DFT results

Compound & Case & Method & net Bader charge of the reacting Cu atom at the TS [e] & net Bader charge of the reacting Ru atom at the TS [e] & net Bader charge of the reacting O atom at the TS [e] \\
\hline
clean (111) surface of copper & reaction RuO4 → RuO3* + O*, 0.88 nm² cell & r2SCAN+rVV10 & 0.26 & 1.47 & -1.01 \\